Al4Sb3As (P-43m), Rh on Al's site, an ordered alloy, with the pure elements as reservoirs
functional: r2SCAN+rVV10 with HSE06 band edges
remark: a lower state may be missing; not checked against measurements
defect formation energy with EF halfway between the VBM and CBM: 1.79 eV
stable charge state q at midgap EF: 0.00 e

tetragonal zirconium silicate (I4₁/amd), tin replacing silicon, with the pure elements as reservoirs
functional: HSE
remark: not checked against measurements
defect formation energy with EF halfway between the VBM and CBM: 6.17 eV
stable charge state q at midgap EF: 0.00 e
energy of formation for net charge 0 with the electron chemical potential at the VBM: 6.17 eV
energy of formation for net charge -2 with the electron chemical potential at the VBM: 16.78 eV

triclinic Ge₄S₃Se (P-1), iodine replacing sulfur, an ordered alloy, on the 2i site with 3 Ge neighbours at a mean 2.43 Å, with the pure elements as reservoirs
functional: r2SCAN+rVV10 with HSE06 band edges
remark: not converged with the cell's size; not checked against measurements
defect formation energy with EF halfway between the VBM and CBM: 1.21 eV
stable charge state q at midgap EF: 1 e

cubic Al₈As₇Sb (F-43m), chlorine replacing arsenic, an ordered alloy, on the 24g site with 4 Al neighbours at a mean 2.47 Å, with the pure elements as reservoirs
functional: r2SCAN with HSE06 band edges
remark: not checked against measurements
defect formation energy with EF halfway between the VBM and CBM: 0.81 eV
stable charge state q at midgap EF: 2 e

hexagonal boron nitride, copper interstitial, with the pure elements as reservoirs
functional: rev-vdW-DF2 with HSE06 band edges
remark: a lower state may be missing; not checked against measurements
defect formation energy with EF halfway between the VBM and CBM: 3.23 eV
stable charge state q at midgap EF: 1 e

tetragonal AlInP₂ (P-4m2), bromine replacing phosphorus, with the pure elements as reservoirs
functional: HSE
remark: not checked against measurements
defect formation energy with EF halfway between the VBM and CBM: 1.15 eV
stable charge state q at midgap EF: 2 e
energy of formation for net charge +2 with the electron chemical potential at the VBM: -1.12 eV
energy of formation for net charge 0 with the electron chemical potential at the VBM: 1.97 eV

rutile magnesium fluoride, manganese replacing magnesium, with the pure elements as reservoirs
functional: r2SCAN with HSE06 band edges
remark: not checked against measurements
defect formation energy with EF halfway between the VBM and CBM: 2.83 eV
stable charge state q at midgap EF: 0.00 e

ferroelectric lithium tantalate (R3c), chlorine interstitial, with the pure elements as reservoirs
functional: HSE
remark: a lower state may be missing; the guest may have taken a host atom's site; not checked against measurements
defect formation energy with EF halfway between the VBM and CBM: 4.39 eV
stable charge state q at midgap EF: 1 e

monoclinic Al₇BN₈ (Cm), iron interstitial, an ordered alloy, with the pure elements as reservoirs
functional: rev-vdW-DF2 with HSE06 band edges
remark: a lower state may be missing; not checked against measurements
defect formation energy with EF halfway between the VBM and CBM: 3.53 eV
stable charge state q at midgap EF: 0.00 e

galena (PbS) (Fm-3m), Er on Pb's site, with the pure elements as reservoirs
functional: rev-vdW-DF2 with HSE06 band edges
remark: the guest's 4f shell is frozen; not checked against measurements
defect formation energy with EF halfway between the VBM and CBM: -3.74 eV
stable charge state q at midgap EF: 1 e

cubic MgSe₈Zn₇ (F-43m), tin replacing magnesium, an ordered alloy, with the pure elements as reservoirs
functional: rev-vdW-DF2 with HSE06 band edges
remark: not checked against measurements
defect formation energy with EF halfway between the VBM and CBM: 2.85 eV
stable charge state q at midgap EF: 1 e

rhombohedral lanthanum aluminate (R-3c), ruthenium interstitial, with the pure elements as reservoirs
functional: HSE
remark: a lower state may be missing; a hybrid suits this metal reservoir poorly; not checked against measurements
defect formation energy with EF halfway between the VBM and CBM: 6.60 eV
stable charge state q at midgap EF: 1 e
energy of formation for net charge +4 with the electron chemical potential at the VBM: -0.01 eV
energy of formation for net charge +3 with the electron chemical potential at the VBM: 0.74 eV
energy of formation for net charge +2 with the electron chemical potential at the VBM: 1.92 eV
energy of formation for net charge +1 with the electron chemical potential at the VBM: 3.86 eV

orthorhombic MgO₂Zn (Pmc2₁), manganese replacing magnesium, an ordered alloy, with the pure elements as reservoirs
functional: r2SCAN with HSE06 band edges
remark: not checked against measurements
defect formation energy with EF halfway between the VBM and CBM: 1.83 eV
stable charge state q at midgap EF: 1 e

sphalerite (zinc sulfide), nickel interstitial, with the pure elements as reservoirs
functional: rev-vdW-DF2 with HSE06 band edges
remark: a lower state may be missing; not checked against measurements
defect formation energy with EF halfway between the VBM and CBM: 2.06 eV
stable charge state q at midgap EF: 0.00 e

luzonite-type AlAs₄Ga₃, boron replacing arsenic, an ordered alloy, with the pure elements as reservoirs
functional: r2SCAN with HSE06 band edges
remark: not checked against measurements
defect formation energy with EF halfway between the VBM and CBM: 2.48 eV
stable charge state q at midgap EF: -2 e

GaAl3P4 (P-43m), Au on Al's site, an ordered alloy, with the pure elements as reservoirs
functional: rev-vdW-DF2 with HSE06 band edges
remark: not checked against measurements
defect formation energy with EF halfway between the VBM and CBM: 2.92 eV
stable charge state q at midgap EF: -1 e

alpha-quartz germanium dioxide (P3₁21), nickel interstitial, with the pure elements as reservoirs
functional: rev-vdW-DF2 with HSE06 band edges
remark: a lower state may be missing; not checked against measurements
defect formation energy with EF halfway between the VBM and CBM: 0.99 eV
stable charge state q at midgap EF: 1 e

cubic CdMg₃Te₄ (P-43m), antimony replacing cadmium, an ordered alloy, with the pure elements as reservoirs
functional: HSE
remark: not checked against measurements
defect formation energy with EF halfway between the VBM and CBM: 2.31 eV
stable charge state q at midgap EF: 1 e
energy of formation for net charge +2 with the electron chemical potential at the VBM: 0.71 eV
energy of formation for net charge +1 with the electron chemical potential at the VBM: 0.93 eV
energy of formation for net charge 0 with the electron chemical potential at the VBM: 2.62 eV
energy of formation for net charge -1 with the electron chemical potential at the VBM: 4.74 eV

trigonal Te (P3121), interstitial Fe, with the pure elements as reservoirs
functional: rev-vdW-DF2 with HSE06 band edges
remark: an unsure finite-size correction; a lower state may be missing; not checked against measurements
defect formation energy with EF halfway between the VBM and CBM: 1.19 eV
stable charge state q at midgap EF: 1 e

tetragonal Al₂AsSb (P-4m2), chlorine interstitial, an ordered alloy, with the pure elements as reservoirs
functional: r2SCAN+rVV10 with HSE06 band edges
remark: a lower state may be missing; not checked against measurements
defect formation energy with EF halfway between the VBM and CBM: 0.45 eV
stable charge state q at midgap EF: -1 e

monoclinic BiSbTe₃ (P2/m), zinc replacing bismuth, an ordered alloy, with the pure elements as reservoirs
functional: rev-vdW-DF2 with HSE06 band edges
remark: an unsure finite-size correction; not checked against measurements
defect formation energy with EF halfway between the VBM and CBM: 0.09 eV
stable charge state q at midgap EF: -1 e

monoclinic arsenic triselenide (P2₁/c), calcium replacing arsenic, on the 4e site with 3 Se neighbours at a mean 2.42 Å, with the pure elements as reservoirs
functional: rev-vdW-DF2 with HSE06 band edges
remark: not checked against measurements
defect formation energy with EF halfway between the VBM and CBM: -2.76 eV
stable charge state q at midgap EF: -1 e

cubic AlAs₈Ga₇ (F-43m), fluorine replacing arsenic, an ordered alloy, on the 16e site with 1 Al + 3 Ga neighbours at a mean 2.45 Å, with the pure elements as reservoirs
functional: HSE
remark: not checked against measurements
defect formation energy with EF halfway between the VBM and CBM: -1.12 eV
stable charge state q at midgap EF: 0.00 e
energy of formation for net charge +2 with the electron chemical potential at the VBM: -2.44 eV
energy of formation for net charge 0 with the electron chemical potential at the VBM: -1.12 eV

cubic Al₃InP₄ (P-43m), gold interstitial, an ordered alloy, with the pure elements as reservoirs
functional: HSE
remark: a lower state may be missing; not checked against measurements
defect formation energy with EF halfway between the VBM and CBM: 2.27 eV
stable charge state q at midgap EF: 1 e
energy of formation for net charge +1 with the electron chemical potential at the VBM: 1.07 eV
energy of formation for net charge 0 with the electron chemical potential at the VBM: 2.87 eV
energy of formation for net charge -1 with the electron chemical potential at the VBM: 4.96 eV